{"formula": "isolated Mo adatom on C2/m-phase Al8Mo3(100) with Al surface termination", "case": "most stable ideal bulk termination, β = 101° cell setting", "xc": "RPBE", "remark": "the same calculation in r2SCAN missed its lab check on pure metals' adatoms; its lowest form is Mo on Al's site plus Al adatom; uses lower magnetic states in which it wasn't relaxed", "migration barrier along [0-10] [eV]": 1.68, "activation energy for diffusion along [0-10] (formation + migration), stoichiometric crystal at 300 °C [eV]": 2.68, "migration energy barrier Em along [0-10] with respect to the path's lowest metastable configuration [eV]": 1.43}
{"formula": "low-cristobalite SiO2(101) with 4.9 single silanol groups per square nanometre", "case": "reaction O-Si(SiCl3)Cl2* + H2O + H2O → O-Si(SiCl3)Cl(OH)* + HCl + H2O (co-reactant's ligand exchange; following O-H* + Si2Cl6 → O-Si(SiCl3)Cl2* + HCl; the grafted Si is bonded to one O of the surface; SiCl3 = trichlorosilyl), A = 1.63 nm² per surface cell", "xc": "r2SCAN+rVV10", "remark": "not checked against measurements", "E_ads of both co-adsorbed molecules before reaction (negative if bound) [eV]": -1.20, "reaction energy after desorption of the gaseous product, relative to the separated reactants [eV]": 0.04, "energy of the separated products relative to the separated reactants, at the best site found [eV]": -0.30, "pre-desorption reaction energy, from separated reactants to adsorbed products [eV]": -0.83, "overall ΔE for desorbing the two volatile by-products [eV]": 0.87}
{"formula": "an O vacancy in amorphous InGaZnO4 of low density (4.75 g/cm³)", "case": "168-atom sample no. 4", "xc": "r2SCAN + transition-state theory", "remark": "a learned potential made the glass; not checked against measurements; corrected for the glass's own relaxation", "common logarithm of the defect's effective diffusion coefficient in cm² s⁻¹, 100 °C, EF = EC, trapping at charge 0 included": -18.8, "common logarithm of the defect's effective diffusion coefficient in cm² s⁻¹, 200 °C, EF = EC, trapping at charge 0 included": -15.0, "common logarithm of the defect's effective diffusion coefficient in cm² s⁻¹, 300 °C, EF = EC, trapping at charge 0 included": -12.7, "common logarithm of the defect's effective diffusion coefficient in cm² s⁻¹, 400 °C, EF = EC, trapping at charge 0 included": -11.0}
{"formula": "bare Cu(111) substrate", "case": "ordered monolayer of the phosphonic acid C4H11O3P (R-PO(OH)2 → RPO3* + H2, R = butyl)", "xc": "rev-vdW-DF2", "remark": "not checked against measurements; a small difference, which magnifies errors; at one density or more, includes a rearrangement of the surface; at one density or more, without spin, though the layer may be magnetic", "grafting energy per additional molecule between grafting densities of 4.55 and 5.21 nm⁻² (negative = favourable) [eV]": 2.2}
{"formula": "reaction Rh(Me-amd)* → Rh* + Me-amd* on Al/Rh-terminated RhAl(110)", "case": "Me-amd: N,N'-dimethylacetamidinate", "xc": "rev-vdW-DF2", "rhodium-nitrogen distance in the activated complex (bond being broken) [angstrom]": 2.93, "imaginary frequency of the transition state (magnitude, rigid slab) [cm-1]": 11, "net charge on the adsorbate at the saddle point (Bader partitioning) [e]": -1.66, "zero-point energy correction to the forward activation energy [eV]": -0.02}
{"formula": "interstitial H near the interface of amorphous HfO2 on amorphous InGaZnO4", "case": "3.3 Å into the amorphous HfO2 from interface 2, bonded to 1 O at charge +1, bonded to 1 Hf + 1 In at charge -1", "xc": "HSE06", "remark": "one site in one model; shallow levels aren't counted", "most stable charge state over the full EF range of the a-InGaZnO4 bandgap [e]": 1}
{"formula": "Ti(CH3CH(CH3)O)3 adsorbed on Al-terminated γ-TiAl(110)", "xc": "rev-vdW-DF2", "minimum Ti-Ti bond length between adsorbate and surface [angstrom]": 2.80, "shortest Ti-Al distance (adsorbate Ti, surface Al) [angstrom]": 2.86, "shortest O-Al distance (adsorbate O, surface Al) [angstrom]": 1.90, "d(C–C) in the adsorbate [angstrom]": 1.52, "r_max(Ti–O), adsorbate-internal bonds [angstrom]": 1.95, "r_max(C–O), adsorbate-internal bonds [angstrom]": 1.46}
{"formula": "a-TiO2 (4.1 OH/nm²)", "case": "dimethylbis(methylcyclopentadienyl)hafnium adsorbed, A = 1.46 nm² per cell", "xc": "r2SCAN+rVV10", "remark": "not checked against measurements; one patch of a glass that a learned potential made", "molecular E_ads, negative for exothermic adsorption [eV]": -1.21}